Computed values

[RPBE] titanium diffusion along the Σ9 (114)[11̄0] symmetric tilt grain boundary in bcc Mo (remark: the same calculation in r2SCAN missed its lab check): migration energy of the Ti–vacancy pair on Mo sites along [11̄0] = 1.73 eV, migration energy of the Ti–vacancy pair on Mo sites along [221̄] = 1.79 eV, diffusion barrier of the Ti interstitial or interstitialcy along [11̄0] = 1.27 eV, diffusion barrier of the Ti interstitial or interstitialcy along [221̄] = 1.66 eV